HSE12 predicts that LaPbSOCl [Pm, #6] has a computed band gap of 3.50 eV. HSE06 predicts that ZnCd₂S₃ [P3̄m1, #164] has a computed band gap of 1.04 eV. rev-vdW-DF2 gives Zr₂TiNbGe₂ [P4̄m2, #115] a computed band gap of 0.00 eV. HSE06 predicts that Si₃Ge₂C [Imm2, #44] has a computed band gap of 0.00 eV.